DFT-HSE06 run on Sr3Y(BO3)3 (R-3) finished: E_f = -3.04 eV/atom
DFT-r2SCAN run on Mg2Sn2AsP3 (C2) finished: E_f = -0.41 eV/atom
DFT-r2SCAN run on Sc4ZrN4 (Cm) finished: E_f = -1.91 eV/atom
DFT-r2SCAN run on ZrRu6P4 (P-6m2) finished: E_f = -0.78 eV/atom